Simulation summary

We ran mBJ on Ti3Ni3PtP4 (space group Cm) and found that its calculated lowest direct bandgap is 0.790 eV. When ZrTl6 (space group Fm-3m) (in the unit cell of ZrIn6) is calculated with r²SCAN (remark: doubtful), the N(E) within ~0.2 eV of EF is 0.422 states/eV per atom. When Cu4AlGa2BS8 (space group C2) ((001) biaxial strain, ε = -1.5%) is calculated with HSE06, the longest B bond length in the first coordination shell is 1.957 Å. We ran vdW-DF-C09 on MoPt2Cu (space group I4/mmm) (remark: doubtful: it includes the strain energy of another functional's geometry) and found that its enthalpy of formation is -0.2 eV/atom. We ran SG4 on Y3Os2Au (space group P4/mmm) and found that its B0 is 121 GPa. We ran PBEsol on TaVMo (space group Imma) ([010]–[001] shear strain: +2.4%) and found that its calculated bandgap is 0.0 eV. We ran HSE06 on TlNbF8 (space group Amm2) and found that its average volume per atom is 14 A^3/atom. When Ta2Se3 (space group P21/m) (+1.5% uniaxial strain along [100], other dimensions held) is calculated with PBEsol, the N(E) within ~0.2 eV of EF is 0.377 states/eV per atom, the E_strained − E_unstrained is 1.916 meV atom⁻¹ and the uniaxial stress σ (positive in tension) is 2.053 GPa. We ran TASK on ordered Ga0.625Al0.375Se0.625S0.375 (space group P3m1) (under 6 GPa) and found that its hole conductivity effective mass (directional harmonic mean) is 0.549 mₑ. We ran MACE-MPA-0 (machine-learned potential) on ordered Cs0.5Rb0.5Cu2As (space group Pmm2) and found that its average volume per atom is 25 A^3/atom. When Ti5Co3 (space group P4/mmm) (at 12 GPa) is calculated with r²SCAN, the a-axis length is 2.927 Å, the c lattice constant is 12.31 Å, the ρ is 6.551 g/cm^3, the mean nearest-neighbour (NN) spacing is 2.532 Å, the shortest Co–X distance (X in the first shell) is 2.519 Å and the longest Co bond length in the first coordination shell is 2.927 Å. When Al6Pb5 (space group R-3c) is calculated with vdW-DF-cx (remark: doubtful: it includes the strain energy of another functional's geometry), the enthalpy of formation is 0.4 eV/atom.